Calculated properties

According to r²SCAN, Bi2SnO6 in P-31c has an atomic volume of 14.4 Å3/atom. At the r2SCAN+rVV10 level, Ca4Be2As2S3 in P-3m1 shows a ΔEf of -1.70 eV per atom. According to r²SCAN, Sc2MoO6 in Pbcn (non-spin-polarized) has a ρ of 4.53 g/cm³ and an E_coh per atom of 6.48 eV per atom. According to r2SCAN+U, NiGeO3 in Pna21 has a ΔEf of -1.63 eV per atom. At the r2SCAN+U level, In2TiF6 in C2/m shows a ρ of 4.32 g/cm³. At the r2SCAN+rVV10 level, Bi2CoTe5 in C2 shows an atomic volume of 31.2 Å3/atom. According to r²SCAN, Cr3Ni3Pd in C2/m has an atomic volume of 12.3 Å3/atom. According to r²SCAN, the (101) surface of FePt2Cu in P4/mmm has a γ_surf of 2.04 J/m2.